{"formula": "CsAgZrSe2S", "sg": "P21/m", "xc": "r2SCAN+rVV10 shifted to the HSE06 gap", "calculated onset above band gap [eV]": 0.30, "onset of direct absorption at 10 per μm [eV]": 2.47, "direct absorption at 589 nm [per μm]": 3.5, "efficiency of an ideal solar cell 0.5 μm thick by direct absorption [%]": 20.2}
{"formula": "Sr4SbAsN", "sg": "Cmcm", "xc": "r2SCAN+rVV10", "site moments (N) [μB]": 0.41}
{"formula": "NaLi2YSb2", "sg": "P-3m1", "xc": "r2SCAN meta-GGA", "mean Bader charge (Na) [e]": 0.79, "mean Bader charge (Li) [e]": 0.86, "mean Bader charge (Y) [e]": 1.77, "mean Bader charge (Sb) [e]": -2.14}
{"formula": "ordered Bi2Se1.5S1.5", "sg": "Pmc21", "xc": "HSE06 hybrid DFT", "calculated band gap [eV]": 1.68}
{"formula": "Hf2CoGe", "sg": "Amm2", "xc": "r2SCAN meta-GGA", "electrons per atom (filled shells, Hf 5d)": 3.1, "band centre from the Fermi level (filled shells, Hf 5d) [eV]": -2.41, "electrons per atom (filled shells, Co 3d)": 7.8, "band centre from the Fermi level (filled shells, Co 3d) [eV]": -2.34, "electrons per atom (filled shells, Ge 4s)": 1.3, "band centre from the Fermi level (filled shells, Ge 4s) [eV]": -9.59}
{"formula": "YScCr2B8", "sg": "Pmc21", "xc": "r2SCAN meta-GGA", "resistivity times mean free path along worst axis [×10⁻¹⁶ Ω m²]": 286}
{"formula": "Ba2SrAlGe2", "sg": "Ibam", "xc": "r2SCAN meta-GGA", "site moments (Ba) [μB]": 0.08, "site moments (Sr) [μB]": 0.06}
{"formula": "BaAg2SnTeSe3", "sg": "P1", "xc": "r2SCAN+rVV10 shifted to the HSE06 gap", "refractive index at 589 nm (at 47° from b)": 2.94, "refractive index at 589 nm (at 36° from a)": 3.28, "refractive index at 589 nm (nearly perpendicular to the ab plane)": 3.35}